Simulation summary

Crystal	Case	Functional	Remark	Result
Si(100)-(2×1), with one H on each dimer atom	F atom (in FN; bonded to N) of reacted NF3 (split into FN (on Si) and 2 × F (on Si)), coverage 0.85 per nm²	PBEsol ΔSCF on r²SCAN+rVV10 geometries	not checked against measurements; other products may be lower; less sure, as electrons probably drifted into a level that the hole pulls down	F 1s XPS chemical shift referenced to the F atom bonded to N in the free NF3 molecule -5.08 eV
amorphous Al2O3 surface with OH at an areal density of 7.2 nm⁻²	F atom (bonded to Al of the surface) of reacted XeF2 (split into Xe (with no bond to the surface) and 2 × F (on Al)), 0.90 nm⁻² coverage	r²SCAN ΔSCF on r²SCAN+rVV10 geometries	not checked against measurements; one small patch, and a learned potential made the glass; the surface is metastable, as it has a lower form; other products may be lower	F 1s XPS chemical shift referenced to the F atom bonded to Xe in the free XeF2 molecule -1.50 eV; F 1s XPS shift due to initial-state effects, relative to Xe-bound F in XeF2 vapor -1.87 eV; F 1s BE shift due to final-state effects, referenced to F bound to Xe in XeF2 vapor 0.37 eV
bare C54-TiSi2(001)	F atom (bonded to Ti of the surface) of reacted WF6 (split into F4W (on Si and Ti), F (on Si and Ti) and F (on Ti)), coverage 0.64 per nm²	PBEsol ΔSCF on r²SCAN+rVV10 geometries	not checked against measurements; the thin slab distorts; the surface is metastable, as it has a lower form; other products may be lower	BE(F 1s) + Φ(adsorbate-free surface) − BE(F 1s, F bonded to W in WF6 gas) -5.74 eV
Ir(111), with a quarter layer of O in fcc hollows (2×2)	F atom (bonded to Ir of the surface) of adsorbed atomic F, coverage 0.98 per nm²	PBEsol ΔSCF on r²SCAN+rVV10 geometries	not checked against measurements	BE(F 1s) + Φ(adsorbate-free surface) − BE(F 1s, F bonded to H in HF gas) -6.54 eV
clean TiN(100) slab	F atom (bonded to Ti of the surface; one of 2 alike) of reacted XeF2 (split into Xe (on Ti) and 2 × F (on Ti)), 0.86 nm⁻² coverage	RPBE ΔSCF on r²SCAN+rVV10 geometries	not checked against measurements; other products may be lower	BE(F 1s) + Φ(adsorbate-free surface) − BE(F 1s, F bonded to Xe in XeF2 gas) -4.73 eV
clean RuAl(110) slab	F atom (in FS; bonded to S) of reacted SF4 (split into FS (on Ru), F (on Al) and 2 × F (on Al and Ru)), 1.00 nm⁻² coverage	r²SCAN ΔSCF on r²SCAN+rVV10 geometries	not checked against measurements; other products may be lower	ΔEB(F 1s) vs. the mean for inequivalent S-bound F in SF4(g) after adding the work function Φ of the adsorbate-free surface -5.65 eV; initial-state part of the F 1s shift (relative to F bonded to S in gaseous SF4, the mean over its unlike such atoms, after adding the adsorbate-free surface's work function) -1.76 eV; final-state (screening) part of the F 1s shift (relative to F bonded to S in gaseous SF4, the mean over its unlike such atoms, after adding the adsorbate-free surface's work function) -3.89 eV
clean monoclinic HfO2(-111) slab	F atom (in F5W; bonded to W; F-W 1.84 Å) of reacted WF6 (split into F5W (on Hf and O) and F (on Hf)), 0.76 nm⁻² coverage	HSE06 ΔSCF on r²SCAN+rVV10 geometries	not checked against measurements; other products may be lower	F 1s XPS chemical shift referenced to the F atom bonded to W in the free WF6 molecule -3.39 eV
Ru(0001), with a quarter layer of O in hcp hollows (2×2)	F atom (in CF; bonded to C) of reacted CF2 (split into CF (on Ru) and F (on Ru)), coverage 0.99 per nm²	PBEsol ΔSCF on r²SCAN+rVV10 geometries	not checked against measurements; other products may be lower	BE(F 1s) + Φ(adsorbate-free surface) − BE(F 1s, F bonded to C in CF2 gas) -4.39 eV